Crystal	Space group	Case	Method	Result
rhombohedral SrCa₆O(PO₄)₄	R-3m, rhombohedral	conduction electrons	r2SCAN + spin-orbit coupling	maximum power factor divided by relaxation time at 300 K 3.1 ×10¹⁰ W/(m K² s); maximum power factor divided by relaxation time at 600 K 8.1 ×10¹⁰ W/(m K² s); maximum power factor divided by relaxation time at 900 K 13 ×10¹⁰ W/(m K² s)
hexagonal trivanadium tetrasulfide	P6₃/m, hexagonal	-	r2SCAN	single-axis rms displacement u_rms (V, 0 K) 0.044 angstrom; single-axis rms displacement u_rms (S, 0 K) 0.047 angstrom